Task: estimate the r²SCAN+D3(BJ) result for a (010)-oriented monoclinic Au-Ag compound AuAg3 surface (space group C2/m) (8.6 Å film).
Answer: work function 4.31 eV

Q: What does PET-OMAD-S+D3(BJ) (machine-learned potential) give for the point defect Li(Mg) (site 2 of 2) in rhombohedral magnesium zinc sulfide (Mg2Zn5S7) (space group R3m) (1 in 6)?
A: The substitution energy is 1.12 eV.

Q: What does HSE06 give for a neutral Ta vacancy (site 1 of 4) in Ta15Ru (space group Pm-3m) (32-atom cell, Ru-rich) (remark: doubtful: it includes the strain energy of another functional's geometry)?
A: The defect formation enthalpy ΔHf is 3.71 eV.

Q: What does MACE-MPA-0 (machine-learned potential) give for Li substituting for Na in NaAuO2 (space group P21/m) (1 in 8)?
A: The substitution energy is 0.14 eV.